{"formula": "orthorhombic Pd9La4Ge", "sg": "Amm2, orthorhombic", "xc": "a learned potential, which relaxed it where DFT didn't", "relaxed volume (MLIP only) [Å³/atom]": 19.47, "energy of formation from structural optimisation using only a machine-learning force field [eV per atom]": -0.775, "MLIP E_hull (MLIP-relaxed structure) [meV per atom]": 112}